DFT results

[LDA] Sc+V co-substituted ZrO₂ with the tetragonal P42/nmc structure (cation-site fractions: 9.38% Sc, 9.38% V), stress-free, one quasi-random Zr26Sc3V3O64 cell (remark: not checked against measurements): shortest edge of the pseudocubic cell = 5.003 Å, middle edge of the pseudocubic cell = 5.038 Å, longest edge of the pseudocubic cell = 5.115 Å